{"formula": "hexagonal NbMnIr6", "sg": "P-6m2, #187", "xc": "r2SCAN", "formation enthalpy [eV per atom]": -0.4}
{"formula": "rhombohedral Mn2InTaO6", "sg": "R3, #146", "xc": "r2SCAN+U", "formation enthalpy [eV per atom]": -2.4}
{"formula": "trigonal PmPdSbO6", "sg": "P-31c, #163", "xc": "r2SCAN", "formation enthalpy [eV per atom]": -1.9}
{"formula": "triclinic Ca2LaRuO6", "sg": "P-1, #2", "xc": "r2SCAN", "formation enthalpy [eV per atom]": -2.7}
{"formula": "Sc4Ir3Pd", "sg": "P4/mmm", "xc": "r2SCAN", "formation enthalpy [eV per atom]": -1.1}
{"formula": "SrAuGa2Sn", "sg": "Imm2", "xc": "r2SCAN", "formation enthalpy [eV per atom]": -0.5}
{"formula": "monoclinic C21H14O2S", "sg": "P21, #4", "xc": "r2SCAN+rVV10", "formation enthalpy [eV per atom]": -0.1}
{"formula": "monoclinic SrRuO4F", "sg": "C2/m, #12", "xc": "r2SCAN", "formation enthalpy [eV per atom]": -1.8}
{"formula": "Sr2Mg16In", "sg": "R3m", "xc": "r2SCAN", "formation enthalpy [eV per atom]": -0.1}
{"formula": "hexagonal Y3Mg3PdCuZn", "sg": "P-6, #174", "xc": "r2SCAN", "formation enthalpy [eV per atom]": -0.4}
{"formula": "monoclinic YMg3Ag", "sg": "P21/m, #11", "xc": "r2SCAN", "formation enthalpy [eV per atom]": -0.1}
{"formula": "orthorhombic CsAuPaS3", "sg": "Cmcm, #63", "xc": "r2SCAN+rVV10", "formation enthalpy [eV per atom]": -1.4}
{"formula": "monoclinic CsKHgBr4", "sg": "P21/m, #11", "xc": "r2SCAN+rVV10", "formation enthalpy [eV per atom]": -1.4}
{"formula": "monoclinic Ba2U3S9", "sg": "C2/c, #15", "xc": "r2SCAN+rVV10", "formation enthalpy [eV per atom]": -1.9}
{"formula": "monoclinic Er10Ru10C19", "sg": "Cm, #8", "xc": "r2SCAN", "formation enthalpy [eV per atom]": -0.4}
{"formula": "orthorhombic Y3Rh2Ga3", "sg": "Cmcm, #63", "xc": "r2SCAN", "formation enthalpy [eV per atom]": -0.9}
{"formula": "PbAl4O7", "sg": "Pmn21", "xc": "r2SCAN", "formation enthalpy [eV per atom]": -2.9}
{"formula": "Ca3ZnIn", "sg": "Cmcm", "xc": "r2SCAN", "formation enthalpy [eV per atom]": -0.3}
{"formula": "monoclinic Y6SiP2Te3", "sg": "C2/m, #12", "xc": "r2SCAN+rVV10", "formation enthalpy [eV per atom]": -1.7}
{"formula": "trigonal Ba3Fe2TiO9", "sg": "P-3m1, #164", "xc": "r2SCAN+U", "formation enthalpy [eV per atom]": -2.6}
{"formula": "orthorhombic BaCu(PO4)Cl", "sg": "P212121, #19", "xc": "r2SCAN", "formation enthalpy [eV per atom]": -2.3}
{"formula": "trigonal BaZn2As2", "sg": "P-3m1, #164", "xc": "r2SCAN", "formation enthalpy [eV per atom]": -0.8}
{"formula": "monoclinic Y3Mg2Pd4", "sg": "C2/m, #12", "xc": "r2SCAN", "formation enthalpy [eV per atom]": -0.7}
{"formula": "YPt2Cu3", "sg": "Imm2", "xc": "r2SCAN", "formation enthalpy [eV per atom]": -0.6}
{"formula": "SrAg2PuF8", "sg": "Pmmm", "xc": "r2SCAN", "formation enthalpy [eV per atom]": -3.1}
{"formula": "Ta2CrFe", "sg": "Cmcm", "xc": "r2SCAN", "formation enthalpy [eV per atom]": 0.1}
{"formula": "RbSr2CoO4", "sg": "Cmcm", "xc": "r2SCAN+U", "formation enthalpy [eV per atom]": -2.2}
{"formula": "monoclinic La4PdSe2S", "sg": "P2/m, #10", "xc": "r2SCAN+rVV10", "formation enthalpy [eV per atom]": -1.9}
{"formula": "cubic Mg31NiO32", "sg": "Pm-3m, #221", "xc": "r2SCAN+U", "formation enthalpy [eV per atom]": -3.0}
{"formula": "Ce2TeS2", "sg": "P-3m1", "xc": "r2SCAN+rVV10", "formation enthalpy [eV per atom]": -2.2}
{"formula": "MgTi3Zn6", "sg": "P21/m", "xc": "r2SCAN", "formation enthalpy [eV per atom]": -0.2}
{"formula": "orthorhombic Bi2ZnO5", "sg": "Pbca, #61", "xc": "r2SCAN", "formation enthalpy [eV per atom]": -1.2}